Calculated properties

## Ti6BSnSi (P-6)
revPBE results
ΔH_f: -0.51 eV per atom

## CaHfAs2 (R-3m)
MACE-MPA-0 (machine-learned potential) results
ΔH_f: -1.14 eV per atom

## In3Tl2AlSb6 (C222)
r2SCAN results
ΔH_f: -0.13 eV per atom

## EuCo6Ge6 (Cmcm)
PBE+U results
ΔH_f: -0.24 eV per atom